Calculations on P at the symmetric (101̄2)[12̄10] tilt GB in Ru (hcp) (dopant on Ru site, 1.46 dopant atoms/nm²) with LAK + Landauer transport (remark: the same calculation in r2SCAN missed its lab check on pure metals' clean boundaries; may not be converged) yield a ΔRA relative to the clean boundary of 0.004 fΩ m², an area-specific resistance of 0.554 fΩ m², a mean electron reflection probability of 49.2 % and a Landauer conductance per unit area of 0.8882 ×10¹⁵ S/m². With r2SCAN+rVV10//rev-vdW-DF2, we obtain for the reaction CF2O* → CF2* + O* on Rh(211) (remark: not checked against measurements; the slab's lower magnetic state isn't used) a ΔE_rxn (species adsorbed separately) of -0.14 eV. Calculations on the model's 9 O atoms bonded to two Hf and one Si in the amorphous HfO2 in a stack of HfO₂/SiO₂ on Si₀.₇₅Ge₀.₂₅(001) pseudomorphically strained to Si with PBEsol on HSE06 geometries (remark: atoms' shifts narrowly missed their lab check; one small model of the interface; the alloy is an ordered stand-in; includes this model's interface dipole) yield an avg. initial-state O 1s CLS w.r.t. the average BE within a-SiO₂ on the upper channel face of 0.20 eV, a minimum initial-state O 1s core-level shift relative to the mean binding energy inside the amorphous SiO₂ on the top surface of the channel of -0.24 eV and a maximum initial-state (IS) O 1s core-level binding-energy shift, with zero at the mean line inside the a-SiO₂ film on the top surface of the channel of 0.43 eV. Calculations on the ligand transfer F* + SiCl4 → Cl* + SiFCl3, which hands Cl to a top Hf atom (originally bonded to 5 F and 3 O; already with 2 Cl in place of as many F; already 2.8 Å from its original site) on fluorinated m-HfO₂(1̄11) with 18.3 F/nm² (1.31 nm^2 surface supercell) with r2SCAN+rVV10 (remark: not checked against measurements; the starting surface has a lower form; the surface is metastable, as it has a lower form) yield a binding energy of the reactant on the surface before reaction (negative if bound) of -0.61 eV, a reaction energy with products still adsorbed, relative to the separated reactants of -0.98 eV and a ΔE (separated reactants → separated products, most stable surface structure found) of -0.36 eV. With r²SCAN, we obtain for a Zn atom (bonded to 5 O; 3.82 Å from the defect) at interstitial H (charge -1; as H on metal; nearest metals Zn at 1.7 Å, In at 1.8 Å, Ga at 3.0 Å, Zn at 3.0 Å and Ga at 3.5 Å) in a-InGaZnO₄ obtained at a quenching rate of 270 K ps⁻¹ (remark: such values missed their lab check; a learned potential made the glass; usually not the lowest form at this charge) a QCC C_Q for Zn-67 of 21.3 MHz and an asymmetry parameter of the nuclear quadrupole interaction of 0.29. With transition-state theory on rev-vdW-DF2//r2SCAN+rVV10, we obtain for the reaction MoCl5 → MoCl4* + Cl* at a full inhibitor layer of pivalic acid (bound by tBuCOOH → C5H9O* + O* + ½ H2; 2.6 per nm²) on clean Mo(110) (cell footprint 1.54 nm², gas pressure set to 10 Pa) (remark: not checked against measurements; from a constrained structure, not a true saddle; other bonds change too; the adsorbed precursor is ionized, so this holds only at about one per cell; the inhibitors move aside, over an unknown barrier; the product can fall back, so it assumes a further step that takes 1 s; the top may be a constrained point on the way into the layer; with estimated vibrations) a log₁₀ of the net reaction rate per surface site (s⁻¹) at 250 °C, side reactions ignored of 0.2, a log₁₀ of the net reaction rate per surface site (s⁻¹) at 400 °C, side reactions ignored of -3.0 and a log₁₀ of the net reaction rate per surface site (s⁻¹) at 550 °C, side reactions ignored of -5.0. With DFT-LDA, we obtain for wurtzite AlN with Li on 16.7% of the cation sites and P on 16.7% of the cation sites (stress-free, one quasi-random Al32Li8P8N48 cell) (remark: the same calculation in r2SCAN+rVV10 missed its lab check; the gap is narrow, which makes responses unsure) an electromechanical coupling factor kt² of 13.6 %. Calculations on an isolated Mg⁰–As⁰ atom pair (lowest-energy state found, with respect to the isolated atoms) with scalar-relativistic LDA (remark: not checked against measurements) yield an interatomic potential at 0.5 Å of 793.6 eV, an interatomic potential at 0.6 Å of 465.1 eV, an interatomic potential at 0.7 Å of 272.6 eV, an interatomic potential at 0.8 Å of 161.5 eV, an interatomic potential at 0.9 Å of 99.24 eV and an interatomic potential at 1 Å of 63.65 eV. Calculations on Nb (space group Im3̄m, no. 229) (under (001)[100] shear, all other stress components relaxed) with r²SCAN (remark: the structure may change to another form before the highest stress) yield an ε⊥ (normal to the slip plane) at shear strain γ = 17.5% of 0.1 %, an ε⊥ (normal to the slip plane) at shear strain γ = 21% of 0.5 %, an ε⊥ (normal to the slip plane) at shear strain γ = 24.5% of 1.1 %, an ε⊥ (normal to the slip plane) at shear strain γ = 28% of 1.9 % and an ε⊥ (normal to the slip plane) at shear strain γ = 29.8% of 2.1 %. Calculations on the bcc Mo(110) / 7.2 Cl atoms per nm² / hcp Ru(0001) junction (layers listed bottom to top, 14:15 commensurate supercell, up to 1.4% strain, close-packed directions misaligned by 11° between successive crystals) with RPBE (remark: the same calculation in r2SCAN missed its lab check; an idealized interface; a lower structure may exist) yield a work of separation for the easiest cleavage plane of 1.40 J m⁻². Calculations on a silicon-on-carbon antisite defect in 4H-SiC (4H polytype, charge 0, on the C site with 4 Si at 1.89 Å, atom: Si with 4 Si at 2.15 Å, part of the defect) with r2SCAN ΔSCF (remark: such values missed their lab check; the frozen core may make Si's shifts 10 to 20% too large) yield a Si 2p BE shift referenced to the mean over Si sites in the pristine host of -3.15 eV, an initial-state Si 2p binding-energy shift with respect to the Si site average in the pristine crystal of -2.86 eV and a core-hole screening component of the Si 2p XPS chemical shift with respect to the mean over silicon sites in the defect-free crystal of -0.29 eV. Calculations on AlClF* → AlCl* + F* on the Al-terminated RuAl(100) surface with harmonic transition-state theory on rev-vdW-DF2 (remark: this method missed its lab check on barriers) yield a 200 °C forward rate constant, log10(k/s⁻¹) of 6.5, a 300 °C forward rate constant, log10(k/s⁻¹) of 7.6, a 400 °C forward rate constant, log10(k/s⁻¹) of 8.5 and a base-10 logarithm of the per-site reverse rate constant in s⁻¹ at 300 °C and unit coverages of 10.3. Calculations on an O atom (bonded to 3 In; 3.79 Å from the defect) at an O vacancy holding one H (charge -1; as H on metal; the missing O was bonded to 3 In; nearest metals In at 2.1 Å, In at 2.4 Å, In at 2.5 Å, In at 3.2 Å and In at 3.6 Å) in a-In₂O₃ with LAK on r2SCAN geometries (remark: such values missed their lab check; a learned potential made the glass; it may ionize in a larger cell; metals trap two of the electrons, and in HSE06 such forms are almost never as stable as charge +1; includes a lasting rearrangement of the glass) yield an oxygen-17 quadrupolar coupling C_Q of 5.05 MHz. Calculations on interstitial chromium diffusion in AlN (path: the lowest for long-range travel within one plane, charge +3) with HSE (remark: a rival form or path lies close; the supercell may bias an open shell's anisotropy; not checked against measurements) yield a dE_m/dε for in-plane biaxial strain, (001) plane (ε > 0 in tension) of -39 meV/%, a (∂Em/∂ε)_min over orientations, uniaxial stress along [100], tension positive of -95 meV/% and a maximum strain derivative of the migration barrier over orientations, uniaxial stress along [100] (tensile strain positive) of 30 meV/%. With rev-vdW-DF2, we obtain for Ti(OtBu)4 adsorbed on bare Cu(111) (molecular adsorbate, areal density 0.67 nm⁻²) (remark: the same calculation in r2SCAN+rVV10 missed its lab check) an Ead (negative values indicate attraction to the surface) of -0.87 eV. Calculations on the reaction H* + H* → H2(g) (recombinative desorption) at the two atoms of one dimer (Si-H and Si-H) on H-passivated Si(001)-(2×1) with a single Ge atom in the closest equivalent top-layer position that has no bond to the reaction site (periodic surface cell, 2.36 nm²) with transition-state theory on RPBE//r2SCAN+rVV10 (remark: r2SCAN+rVV10 missed its lab check on barriers) yield a log10 of the rate constant in s⁻¹ at 400 °C of -5.1, a log10 of the rate constant in s⁻¹ at 600 °C of -0.8, a log10 of the rate constant in s⁻¹ at 800 °C of 1.9 and a log10 of the rate constant in s⁻¹ at 1000 °C of 3.7. Calculations on polar orthorhombic (Pca21) HfO2 with Si on 3.12% of the cation sites and uncompensated vacancies on 3.12% of the O sites (stress-free, one quasi-random Hf31SiO62 cell, single domain, axis 1 the long one and 3 along the polarization as counted from fluorite) with GGA-PBEsol (remark: not checked against measurements) yield an elastic tensor component C44 of 89 GPa, an elastic tensor component C55 of 86 GPa and an elastic tensor component C66 of 123 GPa. With r2SCAN+rVV10, we obtain for a shorted capacitor of tetragonal (P4mm) BaTiO3 (001) between Pt(001) electrodes (16 cation planes thick, ending in TiO2 below and BaO above, fcc Pt strained to fit the film, abrupt single-domain model, polarized toward the top interface, reached by spontaneous reversal from the opposite polarity, at the interface that the polarization points away from) (remark: not checked against measurements) an areal number density of film O to electrode Pt contacts of 12.7 per nm², a d_min(O_film–Pt_electrode) of 2.10 Å, an average O(film)–Pt(electrode) contact distance of 2.11 Å, an areal number density of film Ti to electrode Pt contacts of 25.4 per nm², a d_min(Ti_film–Pt_electrode) of 2.94 Å and an average Ti(film)–Pt(electrode) contact distance of 2.95 Å. Calculations on nitrogen in an interstitial position in TiSi₂ (space group Fddd, no. 70) (at 1 bar N₂, assuming no compound formation) with r2SCAN+rVV10 on rescaled r2SCAN geometries (remark: not checked against measurements) yield a log₁₀ ceq (dissolved N atoms per host atom, T = 100 °C) of -11.2, a log₁₀ ceq (dissolved N atoms per host atom, T = 400 °C) of -8.3 and a log₁₀ ceq (dissolved N atoms per host atom, T = 800 °C) of -6.9. With CCSD(T)//ωB97X-D3(BJ), we obtain for electron attachment to an isolated ZnCl(NH₂) molecule with dissociation into neutral ZnCl and the NH₂⁻ anion (remark: not checked against measurements) a reaction threshold energy from thermochemistry at 0 K of 2.91 eV. With r²SCAN, we obtain for fluorine substituting for oxygen in amorphous indium gallium zinc oxide (In:Ga:Zn = 1:3:6) (Q = +1, fluoride ion, CN = 3, r(In–F) = 2.19/2.42/2.53 Å) (remark: a learned potential made the glass) a highest defect-mode frequency in the harmonic, fixed-host approximation of 315 cm^-1 and an atoms-in-molecules (AIM) charge on that fluorine atom of -0.81 e. With LAK on r2SCAN geometries, we obtain for an O atom (bonded to 2 In and 1 Ga; 2.73 Å from the defect) at interstitial H (charge -1; as H on metal; nearest metals Zn at 1.7 Å, Zn at 1.7 Å, In at 3.0 Å, In at 3.2 Å and Ga at 3.3 Å) in In-Ga-Zn oxide (amorphous, 3:1:2 metal atomic ratio) (remark: such values missed their lab check; a learned potential made the glass; the structure isn't a minimum in HSE06; usually not the lowest form at this charge; includes a lasting rearrangement of the glass) an oxygen-17 quadrupolar coupling C_Q of 5.05 MHz. With scalar-relativistic LDA, we obtain for an isolated pair of neutral He and Tl atoms (lowest electronic state found, head-on collision, by centre-of-mass energy) (remark: not checked against measurements) a distance of closest approach r0 at E = 300 eV of 0.490 Å, a distance of closest approach r0 at E = 1000 eV of 0.3105 Å and a distance of closest approach r0 at E = 3000 eV of 0.1884 Å. With scalar-relativistic ωB97M-V, we obtain for an isolated Ne⁰–Cd⁰ atom pair (lowest-energy state found, with respect to the isolated atoms) (remark: not checked against measurements) an interatomic potential at 0.2 Å of 8863.9 eV, an interatomic potential at 0.25 Å of 5452.7 eV, an interatomic potential at 0.3 Å of 3574.1 eV, an interatomic potential at 0.35 Å of 2479.9 eV, an interatomic potential at 0.4 Å of 1787.9 eV and an interatomic potential at 0.45 Å of 1302.3 eV. Calculations on the reaction [O]* + Mo(CO)6 → [O]Mo(CO)5* + CO at a full inhibitor layer of CF3COOH (bound by CF3COOH → C2OF3* + O* + ½ H2; 3.4 per nm²) on clean W(110) (cell footprint 1.48 nm², gas pressure set to 10 Pa) with transition-state theory on r2SCAN+rVV10 (remark: not checked against measurements; with estimated vibrations) yield an Ea for desorption of the gaseous product (Arrhenius, 250 °C) of 0.95 eV, a log10 of the frequency factor for desorption of the gaseous product in s⁻¹ at 250 °C of 18.0 and a log10(k_des/s⁻¹) of the gaseous product at 250 °C of 8.8. With RPBE + defect scattering theory, we obtain for interstitial Ni in Ni2Al3 (space group P-3m1) (remark: not checked against measurements) an isotropic average of the dilute-limit defect resistivity per at.% of 8.07 μΩ cm per at.%. With r²SCAN, we obtain for a Ga atom (bonded to 4 O; 3.27 Å from the defect) at interstitial H (charge -1; as H on metal; nearest metals Zn at 1.6 Å, Zn at 1.8 Å, Zn at 2.6 Å, Ga at 2.9 Å and Zn at 3.2 Å) in amorphous gallium-zinc oxide (1:5 Ga:Zn) (remark: not checked against measurements; a learned potential made the glass; usually not the lowest form at this charge; without the cell's charged background, about 0.2 eV higher per unit of positive charge; with the core hole its sign may differ) an initial-state Ga 1s core-level shift (CLS) from the mean Ga binding energy in the defect-free film of 0.26 eV and a ΔEB(Ga 1s, initial state) with respect to the same site in the defect-free cell of 0.00 eV. With binary-encounter-Bethe (BEB) theory on Hartree-Fock orbitals with an ωB97M-V threshold, we obtain for gaseous AlH(OMe)2 (name: hydridodimethoxoaluminium) (remark: not checked against measurements) a 100 eV total electron ionisation (EI) cross-section of 11.3 Å², a 200 eV total electron ionisation (EI) cross-section of 9.19 Å², a 500 eV total electron ionisation (EI) cross-section of 5.51 Å² and a 1000 eV total electron ionisation (EI) cross-section of 3.36 Å². With HSE06 + Boltzmann transport with a constant mean free path, we obtain for LiGe (space group I4₁/a, no. 88) (r2SCAN-optimized geometry) (remark: the same calculation in r2SCAN missed its lab check; its Fermi surface is small, so slight doping could change this greatly; a component's sign depends on the scattering that is assumed) an ordinary RH at 295 K (H ∥ a, low-field limit, negative if electron-like) of -89.5 ×10⁻¹⁰ m³/C, a normal Hall coefficient at 295 K in a weak magnetic field parallel to c (negative for n-type conduction) of -103 ×10⁻¹⁰ m³/C and a directional mean of the ordinary Hall coefficient for ωcτ ≪ 1 at 295 K (RH < 0 for electrons) of -94.0 ×10⁻¹⁰ m³/C. With scalar-relativistic LDA, we obtain for an isolated Li⁰–F⁰ atom pair (b = 0 trajectory on the lowest electronic state found, as a function of relative translational energy) (remark: not checked against measurements) a distance of closest approach r0 at E = 1000 eV of 0.164 Å and a distance of closest approach r0 at E = 3000 eV of 0.0810 Å. With binary-encounter-Bethe (BEB) theory on Hartree-Fock orbitals with an ωB97M-V threshold, we obtain for gaseous InBr3(PMe3) (name: tribromo(trimethylphosphine)indium) (remark: not checked against measurements) a Maxwellian electron-impact ionization rate coefficient at Te = 2 eV of 7.9e-16 m³/s, a Maxwellian electron-impact ionization rate coefficient at Te = 3 eV of 6.4e-15 m³/s, a Maxwellian electron-impact ionization rate coefficient at Te = 5 eV of 4.1e-14 m³/s and a Maxwellian electron-impact ionization rate coefficient at Te = 10 eV of 2e-13 m³/s. Calculations on a copper–hydrogen defect pair (Cu_Zn–Hᵢ) in ZnO (charge 0, atom: O with 1 H at 0.99 Å and 3 Zn at 2.03 to 2.04 Å, 1.0 Å from the defect) with r2SCAN ΔSCF (remark: such values missed their lab check) yield an EB(O 1s) − EB(O 1s, perfect crystal) of 1.63 eV, an initial-state contribution to the O 1s core-level shift relative to the perfect crystal of 1.17 eV and a ΔEB(O 1s) due to final-state effects (vs. the pristine host) of 0.46 eV.